Calculated properties

| Formula | Symmetry | Case | Method | Result |
|---|---|---|---|---|
| MoPt3 | P4/mmm | Re substituting for Mo, 1 in 9 | HSE06 | density of states within about 0.4 eV of the Fermi energy 0.580 states/eV per atom |
| NbVIr6 | P-6m2 | - | r2SCAN+SOC | density of states within about 0.4 eV of the Fermi energy 0.436 states/eV per atom; energy relative to the composition-weighted average of VIr3 and NbIr3 in their P63/mmc forms 20.66 meV per atom |
| CrIr3 | Pm-3m | substitutional platinum impurity at the chromium site, 11.1% Pt-doped | r2SCAN+rVV10 | density of states within about 0.4 eV of the Fermi energy 0.753 states/eV per atom; spin polarization near the Fermi level 25.03 %; M_tot per cell 11.36 Bohr magnetons; largest local spin magnetic moment μ_spin 2.463 Bohr magnetons |
| Pd4AuIn3 | P4/mmm | neutral antisite gold on the indium sublattice (site 2 of 3), calculated in a cell of 32 atoms | LDA | density of states within about 0.4 eV of the Fermi energy 0.374 states/eV per atom |